Formula; Case; Theory; Remark; E_a relative to separately adsorbed reactants [eV]
cyclo[C(C(CH)(CH2))CH(O)CHC(C)CHCH]* + O* → cyclo[C(C(C)(CH2))CH(O)CHC(C)CHCH]* + OH* on Ru(0001); -; r2SCAN+rVV10//rev-vdW-DF2; the same calculation in rev-vdW-DF2 missed its lab check; 1.62
reaction HI* + O* → OH* + I* on Al/Sc-terminated Al3Sc(111); -; RPBE//rev-vdW-DF2; -; 0.21
the reaction TiF4* + AlI2* → AlFI2* + TiF3* on Al-terminated γ-TiAl(110); -; RPBE//rev-vdW-DF2; -; 0.66
conversion of surface-bound cyclo[CCH(O)CH2CH2CCHCH2CH2] to cyclo[CCH(O)CH2CH2CCHCH2CH] by O adatoms, with OH* as co-product, on Rh(111); -; rev-vdW-DF2; "this method missed its lab check; only an estimate, as no saddle converged"; 1.06
the reaction Al(CH3)2BrCl* + TiBr3* → Ti(CH3)Br3* + Al(CH3)BrCl* on Al-terminated Al3Ti(110); -; rev-vdW-DF2; "this method missed its lab check; the program warned about an electronic state; the saddle is only one stage's, and another may be higher; DFT didn't follow the whole path"; 0.88
surface reaction NH* + O* → OH* + N* on the Co(0001) surface; -; RPBE//rev-vdW-DF2; -; 1.46
the reaction WCl5* + AlH3* → AlH3Cl* + WCl4* on W(110); -; r2SCAN+rVV10//rev-vdW-DF2; "the same calculation in rev-vdW-DF2 missed its lab check; the barrier may be far too high, as the path may not begin at the reactant's lowest pose; only an estimate, as no saddle converged"; 1.22
reaction Co(CH3CH(CH2)CH3)Cl* + H* → CoCl* + CH3CH(CH3)CH3* on Al/Co-terminated CoAl(110); -; rev-vdW-DF2; "this method missed its lab check; the program warned about an electronic state"; 0.96
reaction CuI* + Si(CH3)3* → Cu* + SiI(CH3)3* on Cu(111); -; RPBE//rev-vdW-DF2; "close to its periodic image, so may depend on the cell's size; the saddle is only one stage's, and another may be higher; DFT didn't follow the whole path"; 1.28
the reaction NH3* + Cl* → NH2* + HCl* on Si-terminated NbSi2(10-12); -; rev-vdW-DF2; this method missed its lab check; 1.38
reaction Ir(acac)(CO)2* + O* → Ir(acac)(CO)* + CO2* on Ir(111) precovered with 5.0 O per nm²; 1.61 nm² cell, acac: acetylacetonate; r2SCAN+rVV10//rev-vdW-DF2; "the same calculation in rev-vdW-DF2 missed its lab check on clean surfaces' barriers; the barrier may be too high, as the path starts above the reactants' lowest state; the barrier may be too low, as DFT didn't follow the whole path; DFT didn't follow the whole path"; 1.80
Al(CH3)2Cl* + IrF6* -> Al(CH3)2ClF* + IrF5* on Al/Ir-terminated IrAl (110); -; RPBE//rev-vdW-DF2; "the surface itself rearranges; further bonds break past the saddle"; 0.26